According to r2SCAN, RhBiTe [P213] has an E_f of -0.42 eV atom⁻¹.
At the r2SCAN level, NaBaP3O9·3H2O [P-1] shows a 24 component of the elastic stiffness tensor in Voigt notation of 2.2 GPa, a 25 component of the elastic stiffness tensor in Voigt notation of -3.1 GPa, a 26 component of the elastic stiffness tensor in Voigt notation of 0.1 GPa, a 34 component of the elastic stiffness tensor in Voigt notation of 2.5 GPa, a 35 component of the elastic stiffness tensor in Voigt notation of -2.1 GPa and a 36 component of the elastic stiffness tensor in Voigt notation of 5.9 GPa.